Computed values

Compound  Symmetry  Case  Method  Remark  Result  experimental value
hcp palladium(10-10) surface  -  14.1 Å film  PBE  doubtful: it includes the strain energy of another functional's geometry  surface energy σ 1.4 J m-2  Pd (fcc, Fm-3m): mean surface energy 2.1 J/m²
tantalum palladium sulfide (Ta2PdS6)  C2/m  2D form, 2 layers  r2SCAN  -  density of states N(E) averaged over approximately EF ± 0.2 eV 0.102 states/eV per atom  -
GaAl3Sb2As2  Amm2  -  HSE06  doubtful: it includes the strain energy of another functional's geometry  energy relative to the composition-weighted average of GaAl3As4 and GaAl3Sb4 in their Amm2 forms 35.42 meV atom⁻¹  -
RuSi2  Fm-3m  -  PBEsol  -  volume 15 Å^3/atom  -
W2GeSi3  Cmmm  vanadium-for-W substitution (next to 10 Si), 1 in 8  PBE  doubtful: it includes the strain energy of another functional's geometry  ΔE_sub -0.5 eV  -
chalcopyrite magnesium silicon arsenide(110) surface  I-42d  10.5 Å film  LDA  -  ionization potential 5.4 eV  -
BiSbSe2Te  C2/m  2D form, 1 layer  PBE+D3(BJ)  -  mh* (harmonic average over directions) 0.483 m_0  -
zircon-type lanthanum vanadate(110) surface  -  10.5 Å film  r2SCAN  -  surface energy σ 0.8 J m-2  -